Simulation summary

Task: estimate the PBEsol result for Fe2 Mn1 Pd5 Pt2 (P4mm, no. 99) (-1.6% (001) biaxial strain).
Answer: net magnetic moment μ 1.16 μB per atom

Q: What does mBJ give for alpha-manganese(II) sulfate ([010], [100] shear strain component = +1.5%)?
A: The net magnetic moment μ is 0.83 μB per atom.

Q: What does PBEsol give for Fe1 O6 Sr2 Ta1 (P4/mmm, no. 123) (+2% (001) biaxial strain)?
A: The net magnetic moment μ is 0.37 μB per atom.

Task: estimate the WC result for Fe1 Lu3 O6 (Cmc21, no. 36).
Answer: net magnetic moment μ 0.50 μB per atom

Task: estimate the MGGAC result for Al3 Co4 Ti1 (I4/mmm, no. 139) (at p = 6 GPa).
Answer: net magnetic moment μ 0.16 μB per atom

Q: What does r²SCAN+SOC give for Ce2Au2O2TeS (Imma)?
A: The net magnetic moment μ is 0.11 μB per atom.

Q: What does LDA give for Co1 Fe4 In2 (R-3m, no. 166) (+1.5% uniaxial strain parallel to [0001])?
A: The net magnetic moment μ is 1.42 μB per atom.

Task: estimate the rVV10 result for Co2 Cu1 Ru2 (I4mm, no. 107).
Answer: net magnetic moment μ 0.15 μB per atom

Q: What does GAM give for Co4 Ga2 La1 Y2 (C2/m, no. 12)?
A: The net magnetic moment μ is 0.47 μB per atom.

Q: What does HSE12s give for Cd2 Fe1 Pt3 (P4/mmm, no. 123) (in the FePt3Zn2 lattice)?
A: The net magnetic moment μ is 0.70 μB per atom.

Task: estimate the HSE12 result for Ba1 K2 Mn1 O8 V2 (P-3m1, no. 164).
Answer: net magnetic moment μ 0.36 μB per atom

Task: estimate the HSE06 result for Fe13Ge3 (Pm-3m) (-3% uniaxial strain along [111]).
Answer: net magnetic moment μ 2.31 μB per atom